DFT results

| Formula | Space group | Case | Method | Remark | Result |
|---|---|---|---|---|---|
| hexagonal ScTe | P63/mmc | Cl_{Te} (site 2 of 2), substitution level 1/16 | r²SCAN+D3(BJ) | - | density of states within about 0.4 eV of the Fermi energy 0.678 states/eV per atom |
| Co7NiB8 | Pm | - | r²SCAN | doubtful: the average over energy may be far from the value at the Fermi level itself, and can even change the other way | density of states within about 0.4 eV of the Fermi energy 0.303 states/eV per atom |
| orthorhombic Cd2ZnSe3 (010) | Imm2 | thickness t = 6.3 Å | PBEsol | - | E_vac − E_VBM 5.46 eV |
| Ba3Au2Zn2As4 | P-3m1 | Co substituting for Au, 1 in 6 | r²SCAN | - | energy of substitution 1.17 eV |
| monoclinic Hg2Al3GaSe4 | Cm | - | PBEsol | - | formation energy from the elements -0.46 eV/atom |
| tetragonal ZrTiAs (100) | I4/mmm | thickness t = 5.6 Å | r²SCAN+SOC | - | computed bandgap energy 0.00 eV |
| orthorhombic Pb3O4 | Pbam | Ga_{Pb} (site 2 of 2), substitution level 1/12 | optB88-vdW | doubtful: it includes the strain energy of another functional's geometry | energy of substitution 0.03 eV |
| YSi2 | - | (110) film, about 8 Å thick, with La for the outermost Y | HISS+SOC | - | density of states within about 0.2 eV of the Fermi energy 0.343 states/eV per atom |
| tetragonal CdSiN2 (110) | I-42d | thickness t = 6.7 Å | HISS+SOC | doubtful: it includes the strain energy of another functional's geometry | surface energy per unit area 2.03 J/m^2 |
| orthorhombic NbWRh2Ni4 | Cmmm | - | HSE06 | - | density of states within about 0.4 eV of the Fermi energy 0.691 states/eV per atom; mixing energy relative to WRhNi2 and NbRhNi2 in the P4/mmm structure 10.77 meV atom⁻¹ |
| tetragonal Mg6LaSc | P4/mmm | Nb_{Sc}, substitution level 1/4 | PBEsol | - | density of states within about 0.4 eV of the Fermi energy 0.594 states/eV per atom |
| hexagonal Mo3VTe8 | P-6m2 | Sb_{Te} (site 3 of 4), substitution level 1/24 | LDA | doubtful: it includes the strain energy of another functional's geometry | energy of substitution 1.02 eV |